First-principles data

At the DFT-r2SCAN level, SrCuMnGe₂(100) (I-4m2, no. 119) (6.3 Å thick) shows a net magnetic moment μ of 0.73 μB per atom.
At the GAM level, Bi₃Sb₅O₁₄ (P1, no. 1) (remark: doubtful: it includes the strain energy of another functional's geometry) shows a heat of formation of -1.14 eV/atom.